Crystal & System & Theory & Remark & Result \\
\hline
amorphous In-Ga oxide (In:Ga = 1:5) & O atom (neighbours Ga at 1.86 Å (which has 4 O), Ga at 1.86 Å (4 O), In at 2.13 Å (5 O)), defect-free, quenched sample 3, 1 eV broadening, energy scale calibrated to ZnO's measured peak & r²SCAN with a full core hole & not checked against measurements; a learned potential made the glass & peak cross-section of the O K-edge absorption (1st of 2 peaks) 1.15 Mb; peak cross-section of the O K-edge absorption (2nd of 2 peaks) 0.58 Mb \\
amorphous Ga-Zn-O with Ga:Zn = 5:1 & O atom (neighbours Ga at 1.85 Å (which has 4 O), Ga at 1.92 Å (4 O), Ga at 1.97 Å (4 O); 1.42 Å from the defect) at an O vacancy (charge +2; the missing O was bonded to 3 Ga; nearest metals Ga at 2.0 Å, Ga at 2.2 Å, Ga at 2.2 Å, Ga at 3.1 Å and Ga at 3.6 Å), 1 eV broadening, energies calibrated against the measured ZnO peak & r²SCAN with half a core hole & not checked against measurements; a learned potential made the glass & peak cross-section of the O K-edge absorption (1st of 3 peaks) 1.19 Mb; peak cross-section of the O K-edge absorption (2nd of 3 peaks) 0.92 Mb; peak cross-section of the O K-edge absorption (3rd of 3 peaks) 0.75 Mb \\